First-principles data

We ran scalar-relativistic r2SCAN on an isolated pair of neutral Be and Rb atoms (lowest electronic state found, classical scattering by the repulsive part of the potential, by centre-of-mass energy) (remark: not checked against measurements) and found that its momentum-transport cross section for collisions at 100 eV is 2.44 Å², its momentum-transport cross section for collisions at 300 eV is 1.20 Å², its momentum-transport cross section for collisions at 1000 eV is 0.506 Å² and its momentum-transport cross section for collisions at 3000 eV is 0.193 Å².
We ran rev-vdW-DF2//r2SCAN+rVV10 on the reaction Ru(EtCp)2 → C14H17Ru* + H* (by C-H scission; Ru(EtCp)2 = bis(ethylcyclopentadienyl)ruthenium) at a full inhibitor layer of butylphosphonic acid (bound by BuPO3H2 + OH* → PC4H10O3* + H2O; 5.6 per nm²), less one molecule per cell, on Cu2O(100) with a bridging OH density of 5.6 nm⁻², as a model of the native oxide on Cu (in-plane cell area 1.43 nm²) (remark: not checked against measurements; a surface atom is drawn up, over an unknown barrier; from a constrained structure, not a true saddle; the reference layer relaxed to a lower form) and found that its apparent activation energy relative to the separated reactants is 2.92 eV, its activation energy E_a referenced to the adsorbed state is 3.56 eV and its inhibitor-induced shift in transition-state energy (inhibited minus uninhibited surface, each at its best site) is 2.22 eV.
We ran r2SCAN on a Ga atom (bonded to 5 O; 3.93 Å from the defect) at an O vacancy holding one H (charge -1; as H on metal; the missing O was bonded to 3 Ga; nearest metals Ga at 1.7 Å, Ga at 1.8 Å, Ga at 2.5 Å, Ga at 3.0 Å and Ga at 3.7 Å) in amorphous Ga2O3 (remark: such values missed their lab check; a learned potential made the glass; metals trap two of the electrons, and in HSE06 such forms are almost never as stable as charge +1) and found that its quadrupole interaction constant C_Q of the ⁷¹Ga nucleus is 12.3 MHz and its asymmetry parameter of the nuclear quadrupole interaction is 0.70.
We ran r2SCAN on B-doped SiGe (F-43m, 3.7×10²⁰ cm⁻³, 1.56% of Ge sites substituted) (ordered alloy, periodic dopants in charge state q = 0, undoped lattice parameters from r2SCAN, w/o SOC) (remark: not checked against measurements) and found that its VBM energy of the doped crystal relative to the pristine VBM, after alignment at the host cores is 0.032 eV, its unfolded weight at the valence band edge E_v is 99 %, its atom-projected weight of B at the valence band edge E_V is 0.9 %, its doping-induced conduction band edge shift (aligned at the host cores) is 0.022 eV, its conduction-band-edge spectral weight after doping is 99 % and its proportion of the CBM wavefunction residing on B is 0.2 %.
When a C atom (bonded to H, O and 2 C; C-O 1.43 Å, C-C 1.52 Å; one of 3 alike) of intact adsorbed Ti(OiPr)4 on α-Al2O3 (0001) (hydroxylated, bridging OH: 15.3 nm⁻²) (adsorption density 0.73 nm⁻²) is calculated with r2SCAN+rVV10, the C-H bond distance is 1.10 angstrom and the height above the topmost non-hydrogen atom of the adsorbate-free surface is 2.9 angstrom.
We ran HSE06 on NiHg4 (Im-3m) (r2SCAN structure) and found that its product of bulk resistivity and electron mean free path, ρ₀λ, for constant mean free path is 22.8 ×10⁻¹⁶ Ω m².
When the gas-phase dissociation Si(OMe)3(OEt)⁺ → Si(OMe)2(OEt) + OCH3⁺ (rearranged) is calculated with ωB97M-V//ωB97X-D3(BJ) (remark: not checked against measurements), the energy of dissociation at 0 K is 3.07 eV.
When an O vacancy in a stack of amorphous HfO2 between W(110) electrodes (1.3 Å from the electrode's outer plane at interface 2, at a site bonded to 1 Hf + 3 W, 8.8×10¹³ per cm²) is calculated with PBEsol (remark: one site in one model; only its sign was checked against measurements), the ΔΦ_B,n (> 0 when the effective work function increases) is 0.03 eV.
We ran PBEsol on r2SCAN geometries on an interstitial Cu in phosphosilicate glass, one P to every eight Si (charge q = +2, E_F − E_VBM = E_g/2, mean of the per-cell minimum-energy sites) (remark: not checked against measurements; the glass is a bond-switching model) and found that its formation energy with μ_Cu = E(bulk Cu) is 4.33 eV and its insertion energy relative to an isolated Cu atom is 0.26 eV.
We ran r2SCAN+rVV10 on rescaled rev-vdW-DF2 geometries on rhodium replacing one aluminum atom in the outermost layer of the (110) surface of NiAl terminated by aluminum and nickel (remark: the same calculation in rev-vdW-DF2 missed its lab check on pure metals) and found that its formation energy of substitutional Rh on the Al site (referenced to the elemental solids) is 1.61 eV and its segregation energy E_seg with respect to the same type of site at a depth of 4.2 Å (negative if this site is favoured) is 0.29 eV.
When the etch step (*Si)2(*SiF)SiF + HF(g) → (*Si)2SiF2 + *SiHF (HF breaking the Si-Si dimer bond; biaxially strained by +2%) on (100) silicon with a 2×1 dimer reconstruction and every dimer atom singly F-terminated (A_cell = 1.23 nm²) is calculated with r2SCAN+rVV10 (remark: not checked against measurements), the adsorption energy E_ads before reaction (negative = exothermic) is -0.35 eV and the product energy minus the sum of the isolated reactant energies is -1.77 eV.
When the gas-phase reaction BH3(NHMe2) → BH3 + HNMe2 is calculated with a collision-limit estimate on CCSD(T)//PBE0-D3(BJ) (remark: not checked against measurements), the log10 k_∞ (s⁻¹), upper bound, 200 °C is 1.4, the log10 k_∞ (s⁻¹), upper bound, 300 °C is 4.3 and the log10 k_∞ (s⁻¹), upper bound, 400 °C is 6.3.
When an anatase cell of 8 TiO2 units with 5 of its titanium atoms replaced by zirconium (one SQS supercell relaxed to zero stress, P2 symmetry, parent anatase axes, a ≤ b) is calculated with LDA (remark: the same calculation in PBEsol on the r2SCAN+rVV10 structure missed its lab check), the high-frequency dielectric constant along a is 5.33, the b-axis optical permittivity is 5.33 and the electronic (ion-clamped) permittivity along c is 4.93.
When adsorbed SiHCl on Si-terminated Mo3Si(110) is calculated with r2SCAN+rVV10//rev-vdW-DF2 (remark: the same calculation in rev-vdW-DF2 missed its lab check; some starts fell apart, so it may be short-lived), the formation energy E_f with respect to gaseous SiH4, HCl and H2 is -1.87 eV.
We ran r2SCAN on an O atom (bonded to 1 In and 2 Zn; 3.51 Å from the defect) at interstitial H (charge -1; as a hydroxyl; nearest metals Zn at 2.5 Å, Zn at 2.5 Å, Zn at 2.7 Å, Zn at 3.2 Å and Zn at 3.6 Å) in amorphous InGaZnO4 of low density (5.53 g/cm³) (remark: such values missed their lab check; a learned potential made the glass; it may ionize in a larger cell; metals trap two of the electrons, and in HSE06 such forms are almost never as stable as charge +1; includes a lasting rearrangement of the glass) and found that its ¹⁷O quadrupolar coupling constant C_Q is 4.41 MHz and its asymmetry parameter of the nuclear quadrupole interaction is 0.69.
We ran RPBE//rev-vdW-DF2 on the reaction CH3CC* → CH2CC* + H* on Ni(111) (remark: not checked against measurements) and found that its ΔE of reaction with adsorbates at infinite separation is 0.38 eV.
When Mo_2/ML-MoTe2 (ML = monolayer) (putative global minimum, unreacted with the surface) is calculated with rev-vdW-DF2 (remark: the same calculation in r2SCAN+rVV10 missed its lab check; rests on an intact structure that is metastable against reacting with the surface), the energy per atom above the bulk-metal reference is 3.87 eV and the E_b/n relative to isolated gas-phase atoms (positive = bound) is 2.89 eV.
When H_i in a-In-Ga-Zn-O (In:Ga:Zn = 5:1:6) (simulation cell of 162 atoms, sample ID 7) is calculated with HISS (remark: a learned potential made the glass; not checked against measurements), the energy below the CB edge at which the formation energies of the most stable +1 site and the most stable -1 site cross (hydride only for charge -1) is -0.77 eV and the energy separation E_C − E_T for the +1/-1 transition between the lowest-energy sites of the two charge states is -0.23 eV.
When hydrolytic Si–O scission aided by H3PO4(aq) in the Si(CH3)2(OH)-OSi(OH)3 cluster representing a low-k SiCOH dielectric (microsolvated by 3 extra waters, 1 mol/L etchant, direct reaction without forming an adduct, not the most favorable path found) is calculated with LC-ωPBE-D3(BJ)/SMD//B3LYP-D4 (remark: this method missed its lab check), the Gibbs free energy barrier at 25 °C (largest rise from the reactants or any preceding minimum) is 109.0 kJ/mol.
We ran PBE0-D3(BJ)/SMD//B3LYP-D4 on the oxidation of the Ge–H bond in the Ge cluster model Ge(GeH3)2(OH)-H by H2O2 in aqueous solution (single-step oxidation in 1 M etchant, 3 extra water molecules treated explicitly) (remark: this method missed its lab check; B3LYP-D4 and ωB97M-V disagree, so the saddle may be misplaced; ωB97M-V's barriers for Ge and SiGe are far above those from measured etch rates) and found that its Gibbs free energy barrier at 25 °C (largest rise from the reactants or any preceding minimum) is 119.5 kJ/mol and its decadic logarithm of the Eyring–Polanyi rate per bond in s⁻¹ at 25 °C with etchant at 1 mol dm⁻³ is -8.1.
When interstitial N in HfZrO4 (Pc) (polar orthorhombic phase, Hf and Zr in alternate (001) planes, charge 0, spin 1/2, about C1 symmetry, nucleus: O with 2 Zr at 2.01 to 2.22 Å and 1 Hf at 2.14 Å, 2.53 Å from the atom with the most spin) is calculated with r2SCAN on HSE06 geometries, the spin density integrated over the atom's Voronoi cell is 0.031 electrons.
We ran ωB97M-V/SMD//B3LYP-D4 on aqueous Si–O scission in a Si(OSiH3)(OH)2-OSiH3 cluster used to model SiO2 (H2O as the attacking species, F⁻ as the assisting anion) (3 additional explicit H₂O, etchant at 1 mol L⁻¹, associative reaction path) (remark: this method missed its lab check; the change with temperature is unreliable) and found that its Gibbs free energy barrier at 80 °C (largest rise from the reactants or any preceding minimum) is 81.7 kJ/mol and its decadic logarithm of the Eyring–Polanyi rate per bond in s⁻¹ at 80 °C with etchant at 1 mol dm⁻³ is 0.8.
We ran RPBE ΔSCF on r2SCAN+rVV10 geometries on an O atom (in C6H15O3Si; bonded to C and Si; one of 2 alike) of reacted Si(OEt)4 (split into C6H15O3Si (on Ir and O) and C2H5O (on Ir)) on Ir(111) with a quarter monolayer of O adsorbed at fcc hollows in a (2×2) pattern (adsorption density 0.98 nm⁻²) (remark: its lab check passed, but had no case like this; other products may be lower) and found that its O 1s core-level binding energy relative to E_F (calibrated against one experimental peak) is 531.32 eV.
When an In atom (bonded to 5 O; 2.14 Å from the defect) at an O vacancy holding one H (charge -1; as H on metal; the missing O was bonded to 2 In and 1 Ga; nearest metals In at 1.7 Å, In at 1.8 Å, In at 2.1 Å, In at 3.0 Å and In at 3.6 Å) in In-Ga-Zn oxide (amorphous, 4:1:1 metal atomic ratio) is calculated with r2SCAN (remark: not checked against measurements; a learned potential made the glass; it may ionize in a larger cell; metals trap two of the electrons, and in HSE06 such forms are almost never as stable as charge +1; without the cell's charged background, about 0.2 eV higher per unit of positive charge; with the core hole its sign may differ), the initial-state In 1s core-level binding energy shift relative to the In average in the defect-free film is 0.38 eV and the In 1s binding energy shift without final-state effects, relative to the same atom in the absence of the defect is 0.08 eV.